Simulation summary

Q: What does PBE+SOC give for Ga2AlNAs2 in P3m1?
A: The computed band-gap energy is 0.00 eV.

Task: estimate the revPBE result for NaTl-type AlLi ((001) plane strained biaxially by -1.5%).
Answer: volume per atom 16.1 Å³ per atom

Task: estimate the PBEsol result for NaPSr in P-62m, no. 189 ((0001) plane strained biaxially by +1%).
Answer: computed band-gap energy 1.20 eV

Task: estimate the PBEsol result for MgS6Zn5 in Pmm2, no. 25.
Answer: incompressibility 75 GPa